Simulation summary

With HSE06, we obtain for Ge on Al's site next to Zr on Al's site in wurtzite AlN (space group P63mc) (charge +1, spin 1/2, about Cs symmetry, nucleus: Zr with 5 N at 2.04 to 2.71 Å, part of the defect and with the most spin) (remark: hardly checked against measurements for such a metal; this charge is never the stable one; the orbital term is left out, and may be large; the isotropic part lacks core polarization) an axial ⁹¹Zr hyperfine coupling b (A∥ = a + 2b) of 19.9 MHz. Calculations on W$_{\mathrm{Hf}}$ in HfZrO$_{4}$ (space group No. 7) (polar orthorhombic phase, Hf and Zr in alternate (001) planes, charge 0, spin 1, about C1 symmetry, nucleus: Zr with 7 O at 2.04 to 2.26 Å, 3.44 Å from the atom with the most spin) with PBEsol on HSE06 geometries (remark: hardly checked against measurements for such a metal; the isotropic part lacks core polarization) yield an axial ⁹¹Zr hyperfine coupling b (A∥ = a + 2b) of -0.28 MHz. With DD-PBE0 on HSE06 geometries, we obtain for the V$_{\mathrm{O}}$-V$_{\mathrm{O}}$ associate in ZrSiO$_{4}$ (space group No. 141) (charge -3, spin 1/2, about C1 symmetry, nucleus: Zr with 6 O at 2.20 to 2.68 Å and 1 Zr at 3.09 Å, with the most spin) (remark: hardly checked against measurements for such a metal; the orbital term is left out, and may be large; the isotropic part lacks core polarization) an axial ⁹¹Zr hyperfine coupling b (A∥ = a + 2b) of 15.0 MHz. With r2SCAN on HSE06 geometries, we obtain for the Nb$_{\mathrm{Zr}}$-V$_{\mathrm{O}}$ associate in monoclinic ZrO$_{2}$ (charge -1, spin 1, on the O site with 4 Zr at a mean 2.21 Å, about C1 symmetry, nucleus: Zr with 6 O at 2.08 to 2.20 Å, 3.31 Å from the atom with the most spin) (remark: hardly checked against measurements for such a metal; the isotropic part lacks core polarization; in a test radical the isotropic part was over 25% off the all-electron value) an axial ⁹¹Zr hyperfine coupling b (A∥ = a + 2b) of 1.57 MHz. With PBEsol on HSE06 geometries, we obtain for the C$_{\mathrm{O}}$-Zr$_{\mathrm{Hf}}$ associate in ferroelectric orthorhombic HfO$_{2}$ (charge -1, spin 1/2, on the O site with 4 Hf at a mean 2.18 Å, about C1 symmetry, nucleus: Zr with 6 O at 2.05 to 2.29 Å and 1 C at 2.19 Å, part of the defect, 2.19 Å from the atom with the most spin) (remark: this charge is never the stable one; the electron may be partly the host's own; the isotropic part lacks core polarization) an axial ⁹¹Zr hyperfine coupling b (A∥ = a + 2b) of -8.31 MHz.